First-principles data

Within HSE06, I at the S position (I_S) in kesterite CZTS (25% I doping) is found to have a computed maximum gap around the Fermi energy of 0.840 eV and a computed HOMO-LUMO energy gap ΔEHL of 0.000 eV.